DFT results

1. TaRhRu in No. 194: HSE06 calculated band-gap energy 0.00 eV
2. sodium fluorotitanate in No. 162: HSE06 calculated band-gap energy 7.17 eV
3. Cd4ZnS4Se in No. 160, +2.4% equibiaxial strain in (0001): HSE06 calculated band-gap energy 1.98 eV
4. Ta2WMoC2 in No. 6: PBEsol speed of sound (longitudinal, polycrystalline) 5.965 km s⁻¹, aggregate shear-wave velocity VS 3.387 km s⁻¹, θD from elastic constants 477.9 K
5. K2SrCdBiSb in I212121: HSE06 calculated band-gap energy 0.85 eV
6. Ta4NiCo in No. 97, uniaxial strain ∥ [001]: +1.5%: r²SCAN (remark: without LO-TO splitting) highest Γ-point phonon frequency 320 cm⁻¹
7. ZnH2CdO2Cl2 in No. 156: HSE06 calculated direct gap Eg,dir 4.120 eV, hole effective mass (harmonic mean over directions) 1.272 m0
8. FePtNi in I4mm, +2.4% biaxial strain in the (110) plane: LDA cell volume per atom 12.3 Å3/atom
9. CaZn7O8 in P3m1, +2.25% biaxial strain in the (10-10) plane: HSE06 calculated band-gap energy 2.68 eV
10. carbon oxysulfide in No. 160: r²SCAN+rVV10 cell volume per atom 19.8 Å3/atom
11. MgRh3In2 in No. 164: MACE-MPA-0 (machine-learned potential) K0 133 GPa
12. MgHgGe2As4 in No. 82: r²SCAN+D3(BJ) cell volume per atom 24.6 Å3/atom
13. Ba3MoO6 in No. 12: r²SCAN shortest Ba–neighbor distance in the first coordination shell 2.582 Å, d_max from Ba to its first coordination shell 2.752 Å
14. InSbS3 in No. 36: HSE06+D3(BJ) calculated band-gap energy 1.03 eV
15. CdBi2HfO6 in No. 146: HSE06 calculated direct gap Eg,dir 4.411 eV, hole effective mass (harmonic mean over directions) 1.881 m0
16. Na4ZnAs2 in No. 166: r²SCAN0 calculated band-gap energy 2.09 eV
17. Ca4Sc6O13 in No. 217: LDA cell volume per atom 17.2 Å3/atom
18. LaLuSe2F2 in No. 38: SOGGA highest phonon frequency at q = 0 for the cell used in the calculation 436.3 cm⁻¹
19. Ca2SeTe in No. 166: RPA@r²SCAN formation energy per atom -2.07 eV per atom
20. IrCu5 in No. 155: r²SCAN electronic density of states near the Fermi level (within about 0.2 eV) 0.441 states/eV per atom, polarization-averaged intraband plasma energy 4.185 eV, basal-plane Drude plasma energy ħω_p 4.374 eV, Drude plasma frequency for light polarized along c 3.778 eV, bulk resistivity × MFP, directional mean 13.41 10⁻¹⁶ Ω m², (ρλ)_ab 12.66 10⁻¹⁶ Ω m²
21. SnTi2Se6 in No. 148: r²SCAN+D3(BJ) unit cell dimension a 6.346 Å, c-axis length 18.25 Å, density ρ 5.388 g/cm3, mean NN distance 2.576 Å
22. La2Cu2Sn in No. 71: HSE06 softest optical mode frequency at q = 0 (negative if unstable) 76.99 cm⁻¹
23. RbAgZrF6 in No. 149: TASK calculated band-gap energy 5.41 eV
24. BaCu2Al in No. 166: r²SCAN cell volume per atom 23.0 Å3/atom